Simulation summary

One impact of a neutral 35 eV Ar atom on Si(100)-2×1 fully covered by Br-Si-Si-Br dimers (incident along the normal, aimed at a point 0.1 Å from the highest Si atom, on a line that passes 0.77 Å from Br 2.1 Å above the top and 0.10 Å from Si at the top, slab at 0 K, depths below the host's highest atom, negative above it) was studied in r2SCAN molecular dynamics (remark: one trajectory, not a mean), where its nearest-neighbor distance d$_{NN}$ of the projectile at 32.4 fs equals 2.20 Å, its nearest-neighbor distance d$_{NN}$ of the projectile at 41 fs equals 2.03 Å, its nearest-neighbor distance d$_{NN}$ of the projectile at 69.5 fs equals 3.21 Å, its nearest-neighbor distance d$_{NN}$ of the projectile at 82.8 fs equals 3.47 Å, its nearest-neighbor distance d$_{NN}$ of the projectile at 95.6 fs equals 3.56 Å and its nearest-neighbor distance d$_{NN}$ of the projectile at 122.6 fs equals 4.06 Å.